First-principles data

Formula	Space group	Theory	Shear modulus (Hill average) [GPa]	Young's modulus (Hill average) [GPa]	Elastic constant C11 [GPa]	Elastic constant C12 [GPa]	Elastic constant C44 [GPa]	Poisson's ratio (Hill average)
PtS	Fm-3m	SevenNet-l3i5 (machine-learned potential)	13.61	39.45	140.4	126.9	21.75	0.450